Calculated properties

At the DD-r2SCANH level, CaAl2SiN4 in P3121 shows a calculated band gap of 5.26 eV.